La8As3SeS4 in R-3m, #166 by r2SCAN+rVV10 => reflectance dip wavelength 700 nm, reflectance at the dip 5 %
TiIrGa in P-62m, #189 by r²SCAN => reflectance dip wavelength 410 nm, reflectance at the dip 47 %
La2Zn2Si3 in Cmcm, #63 by r²SCAN => reflectance dip wavelength 440 nm, reflectance at the dip 48 %
ScZnAlGe2 in P3m1, #156 by r²SCAN => reflectance dip wavelength 570 nm, reflectance at the dip 45 %
YGa2Ge in P4/mmm, #123 by r²SCAN => reflectance dip wavelength 600 nm, reflectance at the dip 67 %
Sc4Pb2N in I4/mmm, #139 by r²SCAN => reflectance dip wavelength 440 nm, reflectance at the dip 38 %
Y3SbS2 in P-3m1, #164 by r²SCAN => reflectance dip wavelength 450 nm, reflectance at the dip 22 %
Mo2Pt in C2/m, #12 by r²SCAN => reflectance dip wavelength 410 nm, reflectance at the dip 59 %
Ba4Ga5 in P63/mmc by r²SCAN => reflectance dip wavelength 480 nm, reflectance at the dip 47 %
Ag3As (silver arsenide) in Pm-3m, #221 by r²SCAN => reflectance dip wavelength 450 nm, reflectance at the dip 42 %
SrLaGe3 in Cmcm by r²SCAN => reflectance dip wavelength 540 nm, reflectance at the dip 39 %
La3Al2Ge4 in C2/m by r²SCAN => reflectance dip wavelength 500 nm, reflectance at the dip 48 %
Nd4Sb3 in I-43d by r2SCAN+rVV10 => reflectance dip wavelength 520 nm, reflectance at the dip 32 %
La4BiAs2P in P2/m, #10 by r2SCAN+rVV10 => reflectance dip wavelength 540 nm, reflectance at the dip 30 %
Pd2P in Fm-3m, #225 by r²SCAN => reflectance dip wavelength 410 nm, reflectance at the dip 25 %
Sc3Rh2Au in P4/mmm, #123 by r²SCAN => reflectance dip wavelength 430 nm, reflectance at the dip 28 %
La2Ir3PtGa4 in P-4m2 by r²SCAN => reflectance dip wavelength 610 nm, reflectance at the dip 48 %
CaGaGe in Imm2, #44 by r²SCAN => reflectance dip wavelength 570 nm, reflectance at the dip 40 %
Cs2AgSnCl6 in I4/mmm, #139 by r2SCAN+rVV10 => reflectance dip wavelength 480 nm, reflectance at the dip 7 %
CaNi5In7 in Imm2, #44 by r²SCAN => reflectance dip wavelength 510 nm, reflectance at the dip 50 %
La2GaSi3 in Pmm2, #25 by r²SCAN => reflectance dip wavelength 450 nm, reflectance at the dip 40 %
TaNbPd2 in Pmmm by r²SCAN => reflectance dip wavelength 420 nm, reflectance at the dip 45 %
Zr2CoRu in Fm-3m, #225 by r²SCAN => reflectance dip wavelength 720 nm, reflectance at the dip 46 %
BaPdGe2 in R-3m by r²SCAN => reflectance dip wavelength 440 nm, reflectance at the dip 36 %
Cu2TeS in P-4m2, #115 by r²SCAN => reflectance dip wavelength 400 nm, reflectance at the dip 8 %
La2Pt4GaSn3 in P-4m2 by r²SCAN => reflectance dip wavelength 400 nm, reflectance at the dip 32 %
HfPdZn2 in F-43m by r²SCAN => reflectance dip wavelength 420 nm, reflectance at the dip 37 %
Mn2AlO6 in P-31m, #162 by r2SCAN+U => reflectance dip wavelength 620 nm, reflectance at the dip 17 %
MgRhCuGa in F-43m, #216 by r²SCAN => reflectance dip wavelength 440 nm, reflectance at the dip 32 %
half-Heusler LiInSn by r²SCAN => reflectance dip wavelength 620 nm, reflectance at the dip 49 %
LaMgZn17 in R3m, #160 by r²SCAN => reflectance dip wavelength 720 nm, reflectance at the dip 71 %
Sc4RuRh2Sn in R-3m, #166 by r²SCAN => reflectance dip wavelength 550 nm, reflectance at the dip 36 %